[PBE0-D3(BJ) on r2SCAN+rVV10 geometries] amorphous HfSiO4, reaction Si-O + CH3OH → Si-OCH3 + H-O of one molecule with one Si-O bond, at one 1.66 Å bond picked as typical, with the attacked Si bonded to 4 O, and the leaving O to 1 Si and 2 Hf at angles of 100° and 101° to the bond (remark: the same calculation in r2SCAN+rVV10 missed its lab check on reaction energies; a learned potential made the glass; other bonds change too; the search is unsure in glasses with a metal): energy of the product minus that of the free molecule plus the empty glass = 0.83 eV